First-principles data

crystal  functional  remark  vacancy formation energy of Cu [eV]  energy required to form a Cu self-interstitial [eV]
self-diffusion in bulk Cu  r2SCAN  this method missed its lab check  1.16  3.50